1. ordered Ga₀.₇₅Al₀.₂₅P [P-43m], point defect Au(Al), an ordered alloy: r2SCAN (remark: this charge state isn't settled) Bader charge of the Au atom in charge state +1 -0.12 e, Bader charge of the Au atom in charge state 0 -0.15 e